Calculated properties

cubic Ir2CuS4 / r²SCAN / D_calc: 8.00 g/cc / decomposition energy ΔEd (compound minus competing phases): -42 meV/atom / E_coh per atom: 4.77 eV/atom / DOS at EF: 0.56 per eV per atom [observed: density = 7.84 g/cm³ (cuproiridisite)]